Computed values

- ordered PbSe<sub>0.5</sub>Te<sub>0.25</sub>S<sub>0.25</sub> (Cm): PBEsol formation enthalpy -0.49 eV/atom
- ordered Cu<sub>2</sub>FeSi<sub>0.5</sub>Ge<sub>0.5</sub>S<sub>4</sub> (Pm): SevenNet-l3i5 (machine-learned potential) formation enthalpy -0.38 eV/atom